First-principles data

We ran HSEsol on CaAl₂As₂ in P6₃/mmc, No. 194 and found that its calculated Eg^dir is 1.84 eV, its mass per unit volume is 3.56 g cm⁻³ and its ΔE vs. competing phases is 24 meV atom⁻¹.
When a (010) slab of SnVO₄ in Cmmm, No. 65 is calculated with PET-MAD, on structures that it relaxed and DFT didn't (remark: on (010), with the saddle 0.63 eV below the gas), the Ea(H₂O(g) dissociative adsorption, MLIP//MLIP) is 0.00 eV.
When Te on the I site (Te_I) in Al₁₆P₈I₁₃Br₁₁ in P1, No. 1 is calculated with the study of a defect (r²SCAN+rVV10, against HSE06's band edges), the defect formation energy at mid-gap under the most favorable growth conditions is 0.62 eV.
We ran r²SCAN+rVV10 on the (01-12) surface of La4Ir9B2 in P-3m1 and found that its surface energy σ is 2.19 J/m2.